First-principles data

According to DFT-r2SCAN, an O_N center (next to 6 Zr) in HfZr3N4 in Pm-3m (1 in 16) has a density of states N(E) averaged over approximately EF ± 0.4 eV of 0.299 states/eV per atom.